Calculated properties

Within B2GP-PLYP-D3(BJ)//ωB97X-D3(BJ), the electron-attachment-induced cleavage of vapor-phase CrO2H2 into neutral CrO2H and the atomic hydrogen anion (remark: not checked against measurements; the double hybrid and the other functionals disagree; spin-contaminated) is found to have a thermochemical threshold energy at 0 K of 3.95 eV.
I⁺ fragment ion production via e⁻ + CHBrI2 → CHBrI + I⁺ + 2e⁻ in the gas phase was studied in PBE0-D3(BJ)//ωB97X-D3(BJ), where its thermochemical threshold energy at 0 K equals 12.22 eV.
Within ωB97M-V//ωB97X-D3(BJ), the gas-phase dissociative electron attachment e⁻ + HfF4(SMe2) → HfF3(SMe2)⁻ (as loosely held pieces) + F (remark: not checked against measurements) is found to have a thermochemical threshold energy at 0 K of 6.21 eV.
Within PBE0-D3(BJ)/SMD//B3LYP-D4, the aqueous cleavage of the P-O bond of PO(OH)2-OSi(OH)3 (a cluster model of phosphosilicate glass) by HF with H3O⁺ (3 further explicit waters, etchant at 1 mol/L, its parts already together, associative path) (remark: this method missed its lab check; the change with temperature is unreliable) is found to have a log10 of the Eyring rate per bond in s⁻¹ (80 °C, 1 mol/L of preassociated etchant) of -2.8.